First-principles data

| Crystal | Symmetry | System | Method | Remark | Result | measured |
|---|---|---|---|---|---|---|
| ordered Sc₀.₈Ga₀.₂N | R3̄m | - | MACE-MPA-0 (machine-learned potential) | - | Hill shear modulus 132.5 GPa; isotropic Young's modulus in the Voigt–Reuss–Hill (VRH) scheme 325.7 GPa; elastic modulus C11 403.9 GPa; elastic modulus C12 113.5 GPa; elastic modulus C13 86.57 GPa; elastic modulus C33 421.7 GPa | - |
| ε-iron | - | - | PET-OMat-S (machine-learned potential) | - | elastic modulus C44 107.8 GPa; polycrystalline Poisson's ratio ν (Hill average) 0.239; polycrystalline P-wave velocity 6.461 km/s; polycrystalline transverse sound velocity 3.784 km/s; Debye temperature from elastic wave velocities 575.9 K | Fe (Im-3m): longitudinal speed of sound 5950 m/s (polycrystal, electrolytic), transverse speed of sound 3224 m/s (293 K, soft iron); Fe (cubic): Debye temperature 472.44 K (0 K, from elastic constants); Fe (α, bcc, Im-3m): Poisson's ratio 0.28 |
| NaNi₃C | P6/mmm | - | DFT (PBE) | - | magnetic moment per atom 0.0 μ_B/atom | - |
| Bi₂Se₃ (bismuth(III) selenide) | - | freestanding sheet | HSEsol | - | electron affinity (EA) 5.1 eV | - |
| FeOCl (iron oxychloride) | P2/c | - | rVV10 | - | shortest center-to-vertex distance in the Cl coordination polyhedron 2.369 Å; d_max from Cl to its first coordination shell 2.369 Å | - |
| GdAgPb | P63/mmc | on the lattice of GdCuPb | DFT (PBE) | doubtful | electronic DOS in a window of about ±0.2 eV centered on the Fermi energy 0.339 states/eV per atom; spin polarization near the Fermi level -4.05 % | - |
| HfSeTe | - | sheet | PW91 | - | minimum optical phonon frequency ω_min at the Γ point (imaginary modes negative) 67.47 1/cm | - |
| ordered In₀.₅Al₀.₅N | P3m1 | at 20 gigapascals | HSE06@PBE | - | theoretical Eg 2.4 eV | In0.5Al0.5N (alloy, wurtzite, P63mc): optical gap 2.56 eV (film, sputtered on sapphire, degenerate n-type 10^20-10^21 cm-3, Burstein-Moss shifted) |
| Bi₂FeAlO₆ | C2/m | - | LAK | doubtful | largest single-site spin moment (m_max) 2.484 μ_B | - |
| Hf₃Ti₂Ga₃ | P6₃/mcm | ε_biax = +2.4% in the (0001) plane | PET-OMAD-S (machine-learned potential) | - | elastic strain energy 14.84 meV per atom; mean in-plane stress σ∥ (positive = tensile) 5.235 GPa | - |
| Mg2Cd2SSeTe2 | Pmm2 | -0.5% biaxial strain in the (001) plane | DFT (PBE) | - | volume per atom 30 Å^3/atom | - |
| In₂Ga₂AlSb₅ | R3m | - | DFT (PBE) | - | compression modulus 41 GPa | - |
| NbV | Cmmm | - | DFT (PBE) | - | volume per atom 16 Å^3/atom | - |
| HfReS₂Se₂ | P3m1 | ε_biax = -1.5% in the (0001) plane | PBE+D3(BJ) | - | lattice constant a 3.379 Å; cell length c 12.11 Å; calculated density 8.137 g/cm^3; mean nearest-neighbor separation 2.497 Å; shortest center-to-vertex distance in the Hf coordination polyhedron 2.509 Å; d_max from Hf to its first coordination shell 2.635 Å | - |
| RbNaH₂O₂ | Pm | ε_[001] = -3%, uniaxial | HSE06@PBE | - | theoretical minimum direct band gap 4.371 eV | - |
| Co₃Cd₄ | C2/m | - | DFT (PBE) | - | N(EF) 0.577 states/eV per atom; spin polarization near the Fermi level -18.21 %; largest single-site spin moment (m_max) 1.473 μ_B | - |